According to PET-OMat-S (machine-learned potential), Ru5Co2Ni5 [#12] (remark: without LO-TO splitting) has a top zone-centre optical mode of 269 1/cm.
According to GGA-PBEsol, Hg2PoTe [#123] (uniaxial strain ε = +3% along [110]) (remark: without LO-TO splitting) has a top zone-centre optical mode of 116 1/cm.
According to GGA-PBEsol, Pd2C [I4/mcm] (remark: without LO-TO splitting) has a top zone-centre optical mode of 262 1/cm.
According to GGA-PBEsol, Re3Si [#225] (remark: without LO-TO splitting) has a top zone-centre optical mode of 249 1/cm.
According to PET-OMat-S (machine-learned potential), ZrTiNi2Au2Al2 [#156] (remark: without LO-TO splitting) has a top zone-centre optical mode of 323 1/cm.
According to r2SCAN meta-GGA, CoIr2Zn [#99] (remark: doubtful; without LO-TO splitting) has a top zone-centre optical mode of 249 1/cm.
At the PET-OMat-S (machine-learned potential) level, Sc2PdAu [#123] (remark: without LO-TO splitting) shows a top zone-centre optical mode of 248 1/cm.
At the AM05 level, ZrPtPb [F-43m] (remark: without LO-TO splitting) shows a top zone-centre optical mode of 170 1/cm.